{"compound": "h-BN", "space_group": "P63/mmc, No. 194", "system": "Ti_i defect", "method": "r²SCAN+rVV10", "remark": "the spin is unsure; a lower state may be missing", "on-site magnetic moment of Ti in the 0 charge state, integrated over the PAW sphere [μB]": 1.35, "on-site magnetic moment of Ti in the -1 charge state, integrated over the PAW sphere [μB]": 0.74}
{"compound": "ZrO2", "space_group": "Pca21", "system": "interstitial Ti", "method": "r2SCAN meta-GGA", "remark": "the spin is unsure; a lower state may be missing", "on-site magnetic moment of Ti in the +2 charge state, integrated over the PAW sphere [μB]": 1.18, "on-site magnetic moment of Ti in the +1 charge state, integrated over the PAW sphere [μB]": 0.62}
{"compound": "B4C", "space_group": "Cm, No. 8", "system": "Ti_i defect", "method": "r2SCAN meta-GGA", "remark": "the spin is unsure; a lower state may be missing", "on-site magnetic moment of Ti in the +3 charge state, integrated over the PAW sphere [μB]": 0.65, "on-site magnetic moment of Ti in the +1 charge state, integrated over the PAW sphere [μB]": 0.54, "on-site magnetic moment of Ti in the -1 charge state, integrated over the PAW sphere [μB]": 0.52}